DFT results

Calculations on the (101) Sc2BiO4Br surface (P4/mmm, #123) (10.8 Å film) with DFT (PBE) yield a calculated smallest direct gap of 2.706 eV.
Calculations on Hf3VSe8 (C2/m) with r2SCAN+rVV10 (remark: doubtful) yield a density of states within about 0.4 eV of the Fermi level of 0.420 states/eV per atom.
Calculations on YSc2In2N5 (yttrium scandium indium nitride) (R3m, #160) with DFT (PBEsol) yield a calculated widest gap near the Fermi level of 1.135 eV and a calculated gap between filled and empty levels of 1.135 eV.
Calculations on a 2D sheet of ordered W0.5Mo0.5S2 (C2/m, #12) (4 layers) with PBE+D3(BJ) yield an ionization energy of 5.22 eV.
Calculations on the (010) surface of HfWO4 (Cmmm) (10.4 Å film) with DFT (PBEsol) yield a density of states within about 0.2 eV of the Fermi level of 0.662 states/eV per atom.
Calculations on a neutral Pt-on-Te antisite (site 1 of 2) in Pt2SSeTe2 (Pm) (24-atom cell) with rev-vdW-DF2 yield a density of states within about 0.4 eV of the Fermi level of 0.311 states/eV per atom.
Calculations on MoW3Ge4Si4 (I4mm) with PET-OMat-S (machine-learned potential) yield a bulk modulus of 184 GPa.
Calculations on a (11-20) slab of YAlN2 (yttrium aluminum nitride) (R-3m, #166) (8.0 Å film) with DFT (PBEsol) yield an electron affinity of 2.36 eV.
With DFT-LDA, we obtain for the point defect In_Au (q = 0) (next to 3 Ag, 6 Au and 2 In) in intermetallic Au3AgIn (P3m1, #156) (30-atom cell) a density of states within about 0.4 eV of the Fermi level of 0.323 states/eV per atom.
Calculations on the (010) GeSi2N4 surface (P21/m, #11) (4.4 Å film) with DFT (PBE) yield a calculated smallest direct gap of 0.732 eV.
With PBE+D3(BJ), we obtain for the point defect V_Se (q = 0) (site 3 of 7) in ordered WSe1.75Te0.25 (Cm, #8) (24-atom cell) a mean outward shift of the defect site's first shell of neighbours of -0.078 Å and a largest shift of a host atom of 0.118 Å.
Calculations on a 2D sheet of Ga4N3Cl3 (Cm, #8) (2 layers) with PBE+D3(BJ) (remark: doubtful) yield an electron affinity of 5.18 eV.
Calculations on a 2D sheet of ordered In0.5Ga0.5Se with HSE06 hybrid DFT yield an electron affinity of 3.77 eV.
With HSE06 hybrid DFT, we obtain for the point defect Al_Ga in In2GaSb2As (Cm, #8) (1 in 6) a calculated gap between filled and empty levels of 0.000 eV.
Calculations on the (11-20) surface of hexagonal FeSe (P63/mmc) (7.7 Å film) with MACE-MPA-0 (machine-learned potential) yield a surface energy of 0.19 J/m2.
With DFT (PBEsol), we obtain for a 2D sheet of Hf2ZrTiS8 (hafnium zirconium titanium sulfide) an ionization energy of 6.16 eV.